## Al2CaO4 (No. 11), lead on the calcium site (Pb_Ca), sublattice concentration 1/4
r²SCAN results
computed width of the largest electronic gap close to E_F: 4.362 eV
computed HOMO-LUMO energy gap ΔE_HL: 4.362 eV